## unsupported (100) nanosheet comprising 4 cationic layers of antipolar Pbca-HfO2, indices defined for lattice constants 10.0, 5.2, 5.0 Å, nothing adsorbed
r²SCAN+rVV10 results
remark: not checked against measurements; it may have no barrier to the lower form; only metastable
mean interplanar spacing of cation planes 1 and 2 over both film surfaces, indexed from each surface inwards: 2.245 Å
mean interplanar spacing of cation planes 2 and 3 over both film surfaces, indexed from each surface inwards: 2.698 Å

## free-standing ZrO2 slab (parent phase: tetragonal P42/nmc, orientation: (110), cation layers: 8), 2 adsorbed H2O per face per 26 Å² surface unit cell, indices based on a 3.6 × 3.6 × 5.2 Å unit cell
r²SCAN+rVV10 results
remark: not checked against measurements
mean interplanar spacing of cation planes 1 and 2 over both film surfaces, indexed from each surface inwards: 2.542 Å
mean interplanar spacing of cation planes 2 and 3 over both film surfaces, indexed from each surface inwards: 2.538 Å
mean interplanar spacing of cation planes 3 and 4 over both film surfaces, indexed from each surface inwards: 2.545 Å
mean interplanar spacing of cation planes 4 and 5 over both film surfaces, indexed from each surface inwards: 2.542 Å

## a free-standing (110) film of 16 cation layers cut from polar orthorhombic (Pca21) Hf0.5Zr0.5O2, polar axis c, Hf and Zr in alternate planes, bare
r²SCAN+rVV10 results
remark: not checked against measurements
mean interplanar spacing of cation planes 1 and 2 over both film surfaces, indexed from each surface inwards: 1.304 Å
mean interplanar spacing of cation planes 2 and 3 over both film surfaces, indexed from each surface inwards: 2.217 Å
mean interplanar spacing of cation planes 3 and 4 over both film surfaces, indexed from each surface inwards: 1.506 Å
mean interplanar spacing of cation planes 4 and 5 over both film surfaces, indexed from each surface inwards: 2.094 Å
mean interplanar spacing of cation planes 5 and 6 over both film surfaces, indexed from each surface inwards: 1.562 Å
mean interplanar spacing of cation planes 6 and 7 over both film surfaces, indexed from each surface inwards: 2.066 Å